First-principles data

Calculations on S2Y (space group Immm) with GGA-PBEsol yield a volume of 21.7 Å³/atom.
Calculations on Nb2Co2SiGe (space group Pmc21) (4 + 4 superlattice) with BEEF-vdW (remark: doubtful: it includes the strain energy of another functional's geometry) yield a formation energy of -0.57 eV/atom.
With GGA-PBEsol, we obtain for Ba3SSe2 (space group P-3m1) a volume of 34.2 Å³/atom.
With OFR2, we obtain for RhLiZnGa (space group Pm) (1 + 1 superlattice) (remark: doubtful: it includes the strain energy of another functional's geometry) a formation energy of -0.43 eV/atom.
Calculations on AgCdNaSe2 (space group P3m1) with GGA-PBEsol yield an elastic constant C44 of 8.99 GPa, a Poisson's ratio (Hill average) of 0.329, a longitudinal speed of sound in a polycrystal of 2.998 km/s, a transverse speed of sound in a polycrystal of 1.515 km/s and an elastic Debye temperature of 176.6 K.
Calculations on C2Mg2Mo2TiZr (space group P3m1) (m/n superlattice, m = 1, n = 1) with r²SCAN yield a density of 5.356 g/cm³, a mean distance to the nearest neighbour of 2.354 Å, a lattice constant a of 3.113 Å, a lattice constant c of 14.91 Å, a mean distance from Ti to its 3 nearest neighbours of 2.104 Å and a mean distance from Zr to its 3 nearest neighbours of 2.250 Å.
With MACE-MPA-0 (machine-learned potential), we obtain for BiLuO2Y (space group Cmmm) (m/n superlattice, m = 1, n = 1) a bulk modulus of 65 GPa.
Calculations on SnTe2Zn (space group R-3m) (m/n superlattice, m = 2, n = 2) with SG4 yield a density of states within about 0.4 eV of the Fermi level of 0.250 states/eV per atom.
Calculations on PdRuY (space group Imma) with r²SCAN yield a theoretical band gap of 0.00 eV.
With r²SCAN, we obtain for CoNiPt2 (space group Pmmm) (m/n superlattice, m = 1, n = 1) (remark: doubtful: it includes the strain energy of another functional's geometry) a formation energy of -0.14 eV/atom.
With PBEsol+D3(BJ), we obtain for AlAu4GaMg2 (space group P-6m2) (m/n superlattice, m = 2, n = 2) (remark: doubtful: differences from other cells or methods may come from unequal k-meshes, smearings or other settings) a density of states within about 0.4 eV of the Fermi level of 0.204 states/eV per atom.
With SevenNet-0 (machine-learned potential), we obtain for Pd2Pt2NiCu3 (space group P4mm) (1 + 1 superlattice) a formation energy of -0.12 eV/atom.
With LC-ωPBE, we obtain for cubic perovskite O3SiSr a median energy of the optical transitions of 20.29 eV.
Calculations on SSeTa (space group R-3m) (m/n superlattice, m = 4, n = 4) with MS-B86bl yield a density of states within about 0.4 eV of the Fermi level of 0.473 states/eV per atom.
Calculations on MgZnC2N4 (space group R-3m) (2 + 2 superlattice) with r²SCAN yield a volume of 10.7 Å³/atom.
Calculations on an atomically thin sheet of In2SSe (bilayer, 180° twist, S on top of Se) with r2SCAN+rVV10 (remark: doubtful) yield an ionization energy of 6.05 eV.
Calculations on CdCrHf2 (space group P4/mmm) with MACE-MPA-0 (machine-learned potential) yield a volume of 19.2 Å³/atom.
Calculations on MoAs (space group I41md) with HSE yield an elastic constant C33 of 289.9 GPa, an elastic constant C44 of 95.07 GPa, a Poisson's ratio (Hill average) of 0.289, a longitudinal speed of sound in a polycrystal of 6.278 km/s, a transverse speed of sound in a polycrystal of 3.422 km/s and an elastic Debye temperature of 452.6 K.
With HSE, we obtain for AsGa3P2 (space group I-4m2) a theoretical band gap of 2.18 eV.
Calculations on YGa2Sb (space group P4/mmm) with HSE yield a density of states within about 0.4 eV of the Fermi level of 0.315 states/eV per atom.
Calculations on HfNbPt2Si2 (space group Pmn2_1) with GGA-PBEsol yield a volume of 15.3 Å³/atom.
With GGA-PBEsol, we obtain for Sr2Ag2Bi2Se3S3 (space group P-1) (2 + 2 superlattice) a mean electron effective mass of 0.29 m_e.
Calculations on cubic InN with SevenNet-0 (machine-learned potential) yield a formation energy of 0.05 eV/atom. In the lab, InN (P63mc) shows a formation enthalpy of -4.2 kcal/mol, or -0.0911 eV/atom (298 K).
Calculations on As2CdFr2Zn (space group P-6m2) (m/n superlattice, m = 1, n = 1) with vdW-DF-cx yield a volume of 33.3 Å³/atom.